DFT results

crystal	symmetry	case	method	electronic density of states near the Fermi level (within about 0.4 eV) [states/eV per atom]	spin polarization near EF [%]	highest spin moment of any atom [Bohr magnetons]
Ni5Pt	Cmmm	FM spin arrangement	TPSS	1.423	-62.95	0.709